With r2SCAN+rVV10, we obtain for Sn substituting for Ga (next to 1 As and 3 P) in InGa3P3As (space group Amm2) (1 in 12) (remark: doubtful) a ΔE_sub of 1.8 eV.

With r²SCAN, we obtain for hafnium on a lattice site (Hf_Co) in hcp Co (on 1 of 36 sublattice sites) a ΔE_sub of 0.4 eV.

With PBEsol, we obtain for an arsenic atom occupying an antimony lattice site (As_Sb) (next to 2 Ga and 2 In) in InGa4P2Sb3 (space group Cm) (on 1 of 9 sublattice sites) a ΔE_sub of -0.4 eV.

Calculations on Sb substituting for As in AsP3 (space group R3) (1 in 18) with TM (remark: doubtful: it includes the strain energy of another functional's geometry) yield a ΔE_sub of 0.2 eV.